Simulation summary

Calculations on Ca4Pt [Pm-3m] with SCAN+rVV10 yield a formation energy per atom of -0.5 eV per atom.
With PBEsol, we obtain for CsSiS3 [P-1] (remark: without LO-TO splitting) a highest Γ-point phonon frequency of 549 1/cm.
Calculations on Y4NS3 [I4/mmm] with PET-MAD-S 1.6 (machine-learned potential) yield a bulk modulus of 96 GPa.
With PBEsol, we obtain for Mg4P6Sb12S [I-43m] a density of states within about 0.4 eV of the Fermi energy of 0.446 states/eV per atom.
With LDA, we obtain for Ba2CN2Cl2 [C2/m] a max. Γ phonon freq. (computed cell) of 2053 1/cm.
Calculations on NiGaF6 [R-3] with PBEsol (remark: doubtful) yield a formation energy per atom of -2.0 eV per atom.
With MACE-MPA-0 (machine-learned potential), we obtain for LuH2O2Cl [P2_1/m] a formation energy per atom of -2.3 eV per atom.
With rVV10, we obtain for zirconium tritelluride [P2_1/m] a density of states within about 0.4 eV of the Fermi energy of 0.354 states/eV per atom.
With r2SCAN, we obtain for CuBa3N2O [P4/mmm] a V/N of 21 A^3/atom.
Calculations on Ga3Rh6ZrHf2 [Immm] with PET-MAD-S 1.6 (machine-learned potential) yield a VRH shear modulus G of 64.07 GPa, a VRH-averaged elastic modulus E of 172.2 GPa, a max. Γ phonon freq. (computed cell) of 215.7 1/cm, an alloy formation enthalpy from the I4/mmm parent compounds HfRh2Ga and ZrRh2Ga of -2.371 meV atom⁻¹, a Poisson's ratio from the Hill-averaged bulk and shear moduli of 0.344 and a vL (polycrystal) of 4.857 km/s.
With r2SCAN, we obtain for CdAg2SiS4 [I-42m] a V/N of 22 A^3/atom.
Calculations on Lu2YF3Br6 [C2/m] (+1% uniaxial strain along [001], other dimensions held) with optB88-vdW yield a calculated minimum direct band gap of 3.524 eV.
Calculations on scandium oxide bromide [Imma] with r²SCAN+D3(BJ) yield a formation energy per atom of -3.0 eV per atom.
Calculations on CaOs2As2 [I4/mmm] with MS-B86bl yield a calculated E_gap of 0.0 eV.
With PBEsol, we obtain for alpha-calcium difluoride a total (electronic + ionic) dielectric constant of 8. As measured, it has a static permittivity of 6.79 (fluorite, at radio frequency).
Calculations on MgAsSe2Br [C2/m] with PBEsol yield a VRH shear modulus G of 19.17 GPa, a VRH-averaged elastic modulus E of 47.23 GPa, a Poisson's ratio from the Hill-averaged bulk and shear moduli of 0.232, a vL (polycrystal) of 3.445 km/s and a vt (polycrystal) of 2.035 km/s.
Calculations on Ba2ScAuO4 [P4/mmm] with PBEsol yield a C13 of 48.81 GPa, a C33 of 232.4 GPa, a C44 of 12.09 GPa and a Poisson's ratio from the Hill-averaged bulk and shear moduli of 0.343.
Calculations on SnTaS2Se2 [C2/m] with r²SCAN+rVV10 yield a V/N of 23 A^3/atom.
Calculations on CoNbTiSi2 [I-4m2] (at 5 GPa) with r2SCAN yield a wavenumber of the lowest-lying optical phonon at the Brillouin zone centre (negative if imaginary) of 97.86 1/cm.
With r2SCAN, we obtain for LaBi2O4Br [P4/mmm] a calculated E_gap of 1.6 eV.
With HSE06, we obtain for TaNb2MoC4 [Pmmm] (remark: doubtful: it includes the strain energy of another functional's geometry) a formation energy per atom of -0.5 eV per atom.
Calculations on Zn2Hg3CdSe6 [Cm] with r2SCAN (remark: doubtful: the gap is so narrow that the bands may be crossed or inverted) yield a calculated E_gap of 0.1 eV.
Calculations on AlIn3As3Sb [R3m] with PBEsol (remark: without LO-TO splitting) yield a highest Γ-point phonon frequency of 309 1/cm.
Calculations on Sc4P3Se [Pm-3m] with HSE06 (remark: without LO-TO splitting) yield a highest Γ-point phonon frequency of 318 1/cm.